vdW-DF3-opt2 gives Rh₂LaP₂ (P4/nmm) an electronic DOS in a window of about ±0.2 eV centered on the Fermi energy of 0.585 states/eV per atom.